PET-MAD-S 1.6 (machine-learned potential) predicts that Mg2NF (Fd-3m) has an E_form of -1.96 eV atom⁻¹.
HSE06+D3(BJ) predicts that C46H26Br6N8O12 (P-1) has a theoretical E_gap of 2.25 eV.
r2SCAN+rVV10 gives Hf4SnS4Se6 (P3m1) (+2% uniaxial strain along [1-100]) a ΔE vs. the undeformed cell of 3.660 meV/atom and an axial stress under uniaxial loading (tensile positive) of 2.468 GPa.
r²SCAN predicts that PdIn2Br4Cl2 (I4/mmm) (-1% uniaxial strain along [001]) has an atomic volume of 28.5 A^3/atom.
r²SCAN gives LiCuAl2Se2S2 (C2) an E_form of -1.12 eV atom⁻¹.
PET-OMat-S (machine-learned potential) predicts that Mn2Fe2PtNi3 (C2/m) has an atomic volume of 12.3 A^3/atom.
r²SCAN predicts that Pb4CdTe5 (I4/mmm) (-2% biaxial strain in the (001) plane) has a ΔE vs. the undeformed cell of 10.43 meV/atom and an average in-plane stress (tensile positive) of -2.569 GPa.
HSEsol gives ordered Mg0.25Cd0.75Se0.75Te0.25 (Amm2) a theoretical smallest direct gap of 1.442 eV and a harmonic mean of the directional hole effective masses of 0.286 m₀.